crystal & space group & theory & magnetic moment [μB/atom] \\
\hline
potassium hexaiodotellurate(IV) (K2TeI6) & P21/c, #14 & r2SCAN+rVV10 & 0.00 \\
Tl2SnO2F2 & I4/mmm & r2SCAN & 0.00 \\
K7Cs2Br9 & Amm2, #38 & r2SCAN+rVV10 & 0.00 \\
CaTiIrO6 & P21 & r2SCAN+rVV10 & 0.00 \\
Zr2Sc3N4 & R-3m, #166 & r2SCAN & 0.00 \\
Al2RaTe4 & Cccm, #66 & r2SCAN & 0.00 \\
BeOs3W2 & P63/mmc, #194 & r2SCAN & 0.00 \\
C14 Co2Mg & P63/mmc, #194 & r2SCAN & 1.07 \\